Calculated properties

Crystal; Space group; System; Method; Remark; Result
gallium arsenide (GaAs); -; Si substituting for As paired with Si substituting for As, charge -1, spin 1/2, about C2v symmetry, nucleus: Ga with 1 Si at 2.38 Å and 3 As at 2.46 to 2.48 Å, 2.38 Å from the atom with the most spin, mean of 4 alike; r2SCAN on HSE06 geometries; "probably depends on the cell's size; the isotropic part lacks core polarization; in a test radical the isotropic part was over 25% off the all-electron value"; "isotropic ⁶⁹Ga hyperfine coupling a -22.3 MHz; axial ⁶⁹Ga hyperfine coupling b (A∥ = a + 2b) -0.77 MHz"
hydroxylated α-cristobalite SiO2(101) (single silanols, 4.9 OH/nm²); -; "band of the Zr-N stretch of N bonded to two C and Zr (mixed with the skeletal bend at N bonded to two C and Zr; the lower in wavenumber of 2 such; one mode per cell) at the reacting site after the step O-SiMe3* + ZrCp(NMe2)3 → O-Zr(C5H5)(NMe2)2* + SiMe3(NMe2) (earlier: SiMe3(NMe2) binds at O-H and loses NMe2 as HNMe2), in-plane cell area of 1.6 nm²"; r2SCAN+rVV10; "such values missed their lab check in r2SCAN+rVV10; the product may have lower forms"; "harmonic wavenumber 499 cm-1; harmonic wavenumber with D in place of H 442 cm-1"
second transition state in the aqueous cleavage of the Si-H bond of Si(SiH3)F2-H (a cluster model of silicon) by water (helped by H3PO4); -; "3 further explicit waters, etchant at 1 mol/L, associative path; at this point: Si-H breaks and H transfer"; ωB97M-V/SMD//B3LYP-D4; -; "Si-H Wiberg bond order (bond to the leaving group) 0.40; intrinsic atomic orbital charge on the central Si 1.50 e; intrinsic atomic orbital charge on the leaving H -0.28 e"
Al2SbAs; No. 115; Cl substituting for Sb, ordered structure, atoms exchanged with the bulk elements; HSE06; not checked against measurements; "formation energy with Fermi level in mid gap 0.27 eV; most stable charge with Fermi level in mid gap 0.00 e; formation energy with Fermi level at valence band top (charge +2) -0.94 eV; formation energy with Fermi level at valence band top (charge 0) 0.27 eV"